First-principles data

Q: What does r2SCAN give for Cr4RuPd in No. 216?
A: The energy of formation is 0.26 eV/atom.

Task: estimate the r2SCAN result for CoRhPt2 in No. 99.
Answer: energy of formation -0.06 eV/atom